Computed values

r2SCAN+rVV10 gives Cs2AgHgCl6 in I4/mmm a net magnetic moment of 0.00 μB/atom.